{"compound": "Y₂MgCu₂", "space_group": "P4/mbm, no. 127", "method": "r2SCAN", "mean linear CTE at 300 K [ppm/K]": 13.7, "coefficient of thermal expansion at 300 K in the full quasiharmonic approximation [ppm/K]": 14.5, "electronic thermal expansion coefficient αel [ppm/K]": 0.3, "average Gruneisen parameter at 300 K": 1.39, "isochoric temperature derivative of pressure at 300 K [MPa/K]": 2.6, "volumetric expansion from zero-point vibrations relative to the static lattice [% of volume]": 0.43}
{"compound": "α-Al₂O₃", "space_group": "R3̄c, no. 167", "method": "r2SCAN", "mean linear CTE at 300 K [ppm/K]": 5.6, "mean CLTE, 300 K to 1000 K [ppm/K]": 7.7, "coefficient of thermal expansion at 300 K in the full quasiharmonic approximation [ppm/K]": 5.7, "average Gruneisen parameter at 300 K": 1.36, "isochoric temperature derivative of pressure at 300 K [MPa/K]": 4.2, "volumetric expansion from zero-point vibrations relative to the static lattice [% of volume]": 0.95, "expt.": "linear thermal expansion coefficient = 6.5 10⁻⁶/K (sapphire, below 500 C), Grüneisen parameter = 1.274 (α-Al2O3 (trigonal), single crystal, 300 K, from Hill average bulk modulus, resonance)"}
{"compound": "InGa₇Sb₈", "space_group": "F4̄3m, no. 216", "method": "r2SCAN+rVV10", "mean linear CTE at 300 K [ppm/K]": 6.6, "mean CLTE, 300 K to 1000 K [ppm/K]": 7.0, "coefficient of thermal expansion at 300 K in the full quasiharmonic approximation [ppm/K]": 6.8, "average Gruneisen parameter at 300 K": 0.78, "isochoric temperature derivative of pressure at 300 K [MPa/K]": 1.1, "volumetric expansion from zero-point vibrations relative to the static lattice [% of volume]": 0.32}
{"compound": "stillwellite-type LaGeBO₅", "space_group": "P3₁, no. 144", "method": "r2SCAN", "mean linear CTE at 300 K [ppm/K]": 4.2, "mean CLTE, 300 K to 1000 K [ppm/K]": 5.5, "coefficient of thermal expansion at 300 K in the full quasiharmonic approximation [ppm/K]": 4.3, "average Gruneisen parameter at 300 K": 0.78, "isochoric temperature derivative of pressure at 300 K [MPa/K]": 1.8, "volumetric expansion from zero-point vibrations relative to the static lattice [% of volume]": 0.64}
{"compound": "α-AgGaO₂", "method": "r2SCAN", "mean linear CTE at 300 K [ppm/K]": 8.0, "mean CLTE, 300 K to 1000 K [ppm/K]": 9.4, "coefficient of thermal expansion at 300 K in the full quasiharmonic approximation [ppm/K]": 8.3, "average Gruneisen parameter at 300 K": 1.33, "isochoric temperature derivative of pressure at 300 K [MPa/K]": 3.7, "volumetric expansion from zero-point vibrations relative to the static lattice [% of volume]": 0.73}